## Ca2Pb3Sn3 in P-4m2, Y(Ca) center (next to 4 Pb and 8 Sn), with 25% yttrium
PBEsol results
lattice constant a: 4.776 Å
lattice constant c: 9.502 Å
mean distance from the doped site to its 12 nearest neighbours: 3.351 Å
change in volume per atom: -0.954 %

## ordered Ge0.5Si0.5O2 in Cmmm, Vac(Si)[0] center, 24 atoms/cell
r2SCAN results
mean outward shift of the defect site's first shell of neighbours: 0.129 Å
largest shift of a host atom: 0.191 Å